Relaxed structures from a DFT study of Hf(NMe2)4 adsorbed on bare anatase TiO2(001)

They can include metastable forms and reference structures, such as a clean host or a free molecule. Learned potentials proposed many of the starting structures, and made any amorphous part.

A slab (8 C, 24 H, 1 Hf, 4 N, 72 O and 36 Ti atoms), relaxed in r2SCAN+rVV10 with the first 54 atoms held:
145
Lattice="11.3252 0 0 0 11.3252 0 0 0 32" pbc="T T F"
O 3.769 2.027 5
O 7.544 2.027 5
O 11.319 2.027 5
O 3.769 5.802 5
O 7.544 5.802 5
O 11.319 5.802 5
O 3.769 9.577 5
O 7.544 9.577 5
O 11.319 9.577 5
Ti 3.769 3.681 5.552
Ti 7.544 3.681 5.552
Ti 11.319 3.681 5.552
Ti 3.769 7.456 5.552
Ti 7.544 7.456 5.552
Ti 11.319 7.456 5.552
Ti 3.769 11.231 5.552
Ti 7.544 11.231 5.552
Ti 11.319 11.231 5.552
O 1.882 0.134 5.915
O 5.657 0.134 5.915
O 9.432 0.134 5.915
O 1.882 3.909 5.915
O 5.657 3.909 5.915
O 9.432 3.909 5.915
O 1.882 7.684 5.915
O 5.657 7.684 5.915
O 9.432 7.684 5.915
O 3.769 3.637 7.476
O 7.544 3.637 7.476
O 11.319 3.637 7.476
O 3.769 7.412 7.476
O 7.544 7.412 7.476
O 11.319 7.412 7.476
O 3.769 11.187 7.476
O 7.544 11.187 7.476
O 11.319 11.187 7.476
Ti 1.881 3.761 7.87
Ti 5.657 3.761 7.87
Ti 9.432 3.761 7.87
Ti 1.881 7.536 7.87
Ti 5.657 7.536 7.87
Ti 9.432 7.536 7.87
Ti 1.881 11.311 7.87
Ti 5.657 11.311 7.87
Ti 9.432 11.311 7.87
O 1.881 1.839 8.29
O 5.657 1.839 8.29
O 9.432 1.839 8.29
O 1.881 5.614 8.29
O 5.657 5.614 8.29
O 9.432 5.614 8.29
O 1.881 9.389 8.29
O 5.657 9.389 8.29
O 9.432 9.389 8.29
O 9.482 3.721 9.835
O 9.369 11.294 9.83
O 1.87 3.724 9.87
O 5.633 3.746 9.85
O 1.869 7.513 9.872
O 5.663 7.5 9.87
O 9.436 7.509 9.89
O 1.891 11.264 9.852
O 5.695 11.282 9.871
Ti 9.432 1.848 10.23
Ti 1.904 1.855 10.243
Ti 5.639 1.868 10.24
Ti 5.701 5.642 10.309
Ti 9.475 5.619 10.273
Ti 1.835 5.653 10.293
Ti 1.836 9.406 10.31
Ti 5.706 9.395 10.296
Ti 9.386 9.403 10.276
O 11.32 1.724 10.628
O 3.773 1.753 10.636
O 7.544 1.94 10.624
O 0.008 5.588 10.661
O 3.757 5.558 10.718
O 7.57 5.595 10.699
O 3.778 9.315 10.712
O 7.535 9.366 10.694
O 11.286 9.392 10.716
O 1.892 1.845 12.19
O 9.432 1.901 12.201
O 5.644 2.041 12.183
O 9.507 5.307 12.195
O 9.356 9.854 12.186
O 1.807 5.697 12.302
O 5.685 5.654 12.282
O 1.86 9.533 12.279
O 5.717 9.487 12.304
Ti 0.002 1.753 12.527
Ti 7.531 2.041 12.525
Ti 3.774 1.763 12.578
Ti 3.759 5.51 12.596
Ti 3.774 9.3 12.592
Ti 11.314 5.184 12.743
Ti 7.586 5.385 12.69
Ti 11.275 9.738 12.681
Ti 7.552 9.943 12.74
O 3.829 0.109 13.142
O 3.721 3.827 13.132
O 3.765 7.62 13.117
O 7.405 0.312 13.19
O 0.117 3.497 13.188
O 11.318 0.152 13.36
O 7.556 3.654 13.359
O 8.009 6.652 13.801
O 10.854 8.476 13.791
N 10.902 5.771 14.679
H 1.342 6.956 14.732
H 6.194 8.163 14.714
N 7.952 9.358 14.669
H 9.43 4.27 14.993
H 1.612 5.203 14.997
H 5.914 9.912 14.995
H 9.416 10.866 14.989
Hf 9.433 7.563 15.102
C 0.94 6.054 15.194
C 6.59 9.064 15.183
H 11.056 3.819 15.523
C 10.34 4.643 15.463
C 8.509 10.485 15.459
H 7.788 11.305 15.525
H 7.452 5.153 15.625
H 0.078 9.994 15.608
H 0.912 6.199 16.274
H 6.623 8.907 16.262
H 10.098 4.976 16.478
C 7.282 5.733 16.529
H 6.227 6.057 16.526
H 1.313 9.098 16.504
C 0.256 9.415 16.511
H 8.755 10.146 16.47
N 8.184 6.866 16.636
N 10.686 8.278 16.625
H 7.4 5.053 17.387
H 0.139 10.098 17.368
C 7.931 7.505 17.912
C 10.948 7.645 17.902
H 10.375 6.726 18.015
H 0.691 7.396 18.007
H 6.864 7.759 18.02
H 8.509 8.422 18.019
H 8.172 6.848 18.762
H 10.707 8.304 18.752

A slab (8 C, 24 H, 1 Hf, 4 N, 72 O and 36 Ti atoms), relaxed in r2SCAN+rVV10 with the first 54 atoms held:
145
Lattice="11.3252 0 0 0 11.3252 0 0 0 32" pbc="T T F"
O 3.769 2.027 5
O 7.544 2.027 5
O 11.319 2.027 5
O 3.769 5.802 5
O 7.544 5.802 5
O 11.319 5.802 5
O 3.769 9.577 5
O 7.544 9.577 5
O 11.319 9.577 5
Ti 3.769 3.681 5.552
Ti 7.544 3.681 5.552
Ti 11.319 3.681 5.552
Ti 3.769 7.456 5.552
Ti 7.544 7.456 5.552
Ti 11.319 7.456 5.552
Ti 3.769 11.231 5.552
Ti 7.544 11.231 5.552
Ti 11.319 11.231 5.552
O 1.882 0.134 5.915
O 5.657 0.134 5.915
O 9.432 0.134 5.915
O 1.882 3.909 5.915
O 5.657 3.909 5.915
O 9.432 3.909 5.915
O 1.882 7.684 5.915
O 5.657 7.684 5.915
O 9.432 7.684 5.915
O 3.769 3.637 7.476
O 7.544 3.637 7.476
O 11.319 3.637 7.476
O 3.769 7.412 7.476
O 7.544 7.412 7.476
O 11.319 7.412 7.476
O 3.769 11.187 7.476
O 7.544 11.187 7.476
O 11.319 11.187 7.476
Ti 1.881 3.761 7.87
Ti 5.657 3.761 7.87
Ti 9.432 3.761 7.87
Ti 1.881 7.536 7.87
Ti 5.657 7.536 7.87
Ti 9.432 7.536 7.87
Ti 1.881 11.311 7.87
Ti 5.657 11.311 7.87
Ti 9.432 11.311 7.87
O 1.881 1.839 8.29
O 5.657 1.839 8.29
O 9.432 1.839 8.29
O 1.881 5.614 8.29
O 5.657 5.614 8.29
O 9.432 5.614 8.29
O 1.881 9.389 8.29
O 5.657 9.389 8.29
O 9.432 9.389 8.29
O 9.426 3.738 9.816
O 1.926 3.73 9.853
O 5.659 3.718 9.861
O 1.826 7.526 9.86
O 5.723 7.518 9.869
O 9.422 7.5 9.85
O 1.822 11.26 9.88
O 5.752 11.258 9.88
O 9.4 11.288 9.867
Ti 1.911 5.645 10.243
Ti 5.659 5.633 10.243
Ti 9.45 5.616 10.233
Ti 9.401 9.421 10.204
Ti 5.706 1.845 10.291
Ti 1.836 1.866 10.289
Ti 9.473 1.877 10.275
Ti 1.791 9.42 10.342
Ti 5.754 9.407 10.348
O 0 1.856 10.633
O 0.012 5.54 10.593
O 7.552 5.531 10.62
O 3.79 5.569 10.626
O 3.79 1.722 10.665
O 7.566 1.849 10.708
O 3.762 9.324 10.699
O 11.171 9.356 10.804
O 7.648 9.305 10.861
O 1.873 2.007 12.238
O 9.473 2.258 12.168
O 9.445 5.557 12.173
O 5.674 5.708 12.197
O 1.911 5.783 12.175
O 5.689 1.931 12.276
O 1.822 9.42 12.281
O 5.684 9.441 12.28
Ti 3.767 1.754 12.549
Ti 7.558 5.532 12.522
Ti 0.025 5.58 12.501
Ti 3.782 5.552 12.567
Ti 3.757 9.274 12.581
Ti 11.315 2.031 12.736
Ti 7.583 2.163 12.657
Ti 11.268 9.174 12.831
O 9.345 9.627 12.923
O 11.21 0.188 13.043
Ti 7.506 8.983 12.95
O 3.706 0.082 13.078
O 3.77 3.894 13.116
O 11.253 7.427 13.083
O 3.782 7.599 13.144
O 0.15 3.952 13.159
O 7.662 7.243 13.238
O 7.495 3.888 13.307
O 7.978 0.846 13.802
H 5.762 11.105 14.286
Hf 9.695 11.294 14.457
H 1.78 10.598 14.634
N 6.937 9.417 14.738
N 10.681 1.942 14.76
H 1.348 1.206 14.878
N 11.269 9.575 14.877
H 4.871 9.71 14.943
H 8.905 3.061 15.003
C 5.815 10.289 14.999
H 1.935 8.913 15.176
H 10.393 3.956 15.321
H 9.78 8.139 15.252
C 1.336 9.832 15.27
C 0.676 1.886 15.406
H 1.133 2.884 15.417
C 9.903 2.982 15.425
H 0.091 7.593 15.614
H 7.806 7.694 15.589
C 10.739 8.454 15.66
C 7.135 8.505 15.856
H 5.853 10.698 16.012
H 7.418 0.845 16.153
H 6.175 8.065 16.158
H 1.417 10.158 16.314
H 0.595 1.534 16.442
H 9.813 2.749 16.493
N 9.298 11.271 16.496
H 10.595 8.729 16.709
H 7.558 9.039 16.717
C 8.063 0.546 16.977
H 11.145 10.688 17.32
H 8.265 1.442 17.586
C 10.17 11.06 17.627
H 7.501 11.178 17.623
H 10.332 0.669 18.191
H 9.745 10.338 18.343

A slab (72 O and 36 Ti atoms), relaxed in r2SCAN+rVV10 with the first 54 atoms held:
108
Lattice="11.3252 0 0 0 11.3252 0 0 0 25" pbc="T T F"
O 3.769 2.027 5
O 7.544 2.027 5
O 11.319 2.027 5
O 3.769 5.802 5
O 7.544 5.802 5
O 11.319 5.802 5
O 3.769 9.577 5
O 7.544 9.577 5
O 11.319 9.577 5
Ti 3.769 3.681 5.552
Ti 7.544 3.681 5.552
Ti 11.319 3.681 5.552
Ti 3.769 7.456 5.552
Ti 7.544 7.456 5.552
Ti 11.319 7.456 5.552
Ti 3.769 11.231 5.552
Ti 7.544 11.231 5.552
Ti 11.319 11.231 5.552
O 1.882 0.134 5.915
O 5.657 0.134 5.915
O 9.432 0.134 5.915
O 1.882 3.909 5.915
O 5.657 3.909 5.915
O 9.432 3.909 5.915
O 1.882 7.684 5.915
O 5.657 7.684 5.915
O 9.432 7.684 5.915
O 3.769 3.637 7.476
O 7.544 3.637 7.476
O 11.319 3.637 7.476
O 3.769 7.412 7.476
O 7.544 7.412 7.476
O 11.319 7.412 7.476
O 3.769 11.187 7.476
O 7.544 11.187 7.476
O 11.319 11.187 7.476
Ti 1.881 3.761 7.87
Ti 5.657 3.761 7.87
Ti 9.432 3.761 7.87
Ti 1.881 7.536 7.87
Ti 5.657 7.536 7.87
Ti 9.432 7.536 7.87
Ti 1.881 11.311 7.87
Ti 5.657 11.311 7.87
Ti 9.432 11.311 7.87
O 1.881 1.839 8.29
O 5.657 1.839 8.29
O 9.432 1.839 8.29
O 1.881 5.614 8.29
O 5.657 5.614 8.29
O 9.432 5.614 8.29
O 1.881 9.389 8.29
O 5.657 9.389 8.29
O 9.432 9.389 8.29
O 1.883 3.726 9.858
O 5.659 3.733 9.859
O 9.433 3.733 9.859
O 1.884 7.501 9.857
O 5.659 7.509 9.859
O 9.433 7.508 9.859
O 1.883 11.276 9.857
O 5.659 11.284 9.859
O 9.433 11.284 9.859
Ti 5.657 1.847 10.274
Ti 9.435 1.846 10.274
Ti 1.883 1.878 10.274
Ti 5.657 5.622 10.274
Ti 9.435 5.622 10.274
Ti 1.884 5.653 10.274
Ti 1.883 9.428 10.274
Ti 5.657 9.396 10.274
Ti 9.435 9.396 10.274
O 3.768 1.759 10.665
O 11.323 1.759 10.665
O 7.546 1.913 10.664
O 3.769 5.534 10.665
O 11.323 5.534 10.665
O 7.546 5.689 10.665
O 3.768 9.309 10.665
O 11.323 9.308 10.665
O 7.546 9.462 10.664
O 5.655 1.893 12.236
O 9.436 1.893 12.236
O 1.883 1.953 12.235
O 1.883 5.728 12.234
O 5.655 5.668 12.236
O 9.437 5.667 12.236
O 5.655 9.441 12.236
O 9.437 9.442 12.236
O 1.883 9.503 12.235
Ti 0 1.724 12.592
Ti 3.767 1.724 12.591
Ti 7.546 2.046 12.587
Ti 0 5.498 12.591
Ti 3.767 5.499 12.591
Ti 7.546 5.822 12.587
Ti 0 9.274 12.591
Ti 3.767 9.274 12.592
Ti 7.546 9.596 12.587
O 0.003 0.061 13.135
O 3.764 0.061 13.133
O 7.546 3.725 13.115
O 0.004 3.834 13.133
O 3.764 3.835 13.133
O 7.547 7.501 13.113
O 0.003 7.61 13.132
O 3.763 7.611 13.133
O 7.545 11.276 13.114

The free adsorbate (8 C, 24 H, 1 Hf and 4 N atoms), relaxed in r2SCAN+rVV10:
37
pbc="F F F"
Hf -0.018 0.002 0.007
C -0.924 -1.744 2.237
N -1.422 -0.911 1.161
C -2.864 -0.848 1.14
H -1.256 -1.385 3.223
H -1.257 -2.788 2.138
H 0.173 -1.751 2.249
H -3.313 -1.843 1.001
H -3.206 -0.208 0.325
H -3.268 -0.441 2.079
C -1.733 0.838 -2.267
N -0.911 1.371 -1.198
C -0.835 2.812 -1.236
H -1.353 1.122 -3.26
H -1.758 -0.258 -2.23
H -2.773 1.192 -2.2
H -1.828 3.275 -1.131
H -0.411 3.173 -2.186
H -0.203 3.18 -0.425
C 0.89 1.628 2.409
N 1.323 0.971 1.193
C 2.756 1.049 1.02
H -0.193 1.539 2.534
H 1.137 2.701 2.402
H 1.364 1.192 3.302
H 3.063 0.537 0.106
H 3.101 2.092 0.956
H 3.294 0.583 1.86
C 0.999 -2.804 -0.999
N 0.963 -1.366 -1.143
C 1.706 -0.921 -2.304
H 0.425 -3.119 -0.125
H 0.572 -3.312 -1.878
H 2.027 -3.176 -0.88
H 2.772 -1.187 -2.235
H 1.319 -1.367 -3.233
H 1.643 0.167 -2.412
